Computed values

At the DFT (r2SCAN) level, CaPt4Zn8 [I4/mmm, tetragonal] shows a unscreened plasma energy of free electrons of 5.88 eV, a least unscreened plasma energy over polarisations of 4.58 eV, a lowest plasmon of 13.47 eV, a plasmonic quality −ε1/ε2 at 633 nm of 1.6, a sunlight absorbed by an opaque piece of 29 % and a daylight through a 10 nm film of 47 %.